Simulation summary

SrCaZnSbP (Cmc2<sub>1</sub>, No. 36), p-type carriers by r2SCAN + spin-orbit coupling (remark: The undoped crystal's own electrons and holes change the coefficient by 10 μV/K or more up to 10¹⁸ per cm³ at 600 K and up to 10¹⁹ at 900 K, and the second set's often at heavier doping and lower temperature too. Those values hang on the gap, and on giving electrons and holes the same relaxation time. r2SCAN usually makes a gap too narrow. HSE06 gives these bands a gap of 0.61 eV) -> S (900 K, doping 1e+18 cm⁻³) 120 uV/K, S (900 K, doping 1e+19 cm⁻³) 202 uV/K, S (900 K, doping 1e+20 cm⁻³) 134 uV/K
Ba<sub>2</sub>RhO<sub>4</sub> (I4<sub>1</sub>/acd, No. 142), at 300 kelvin by DFT-r2SCAN (remark: metallic, and in good metals electrons carry most of the heat; the lattice part leaves out scattering by electrons, so may be too high) -> phonon thermal conductivity (κ<sub>ph</sub>) 2.4 W/m·K, lattice thermal conductivity κ<sub>pure</sub> of isotopically pure material 2.4 W/m·K, lattice thermal conductivity at a crystallite size of 100 nm 2.0 W/m·K, phonon thermal diffusivity 1.0 mm²/s, heat capacity at constant volume (C<sub>v</sub>) 2.35 MJ/(m³ K), heat-capacity-weighted anharmonic phonon linewidth as a percentage of frequency 5.3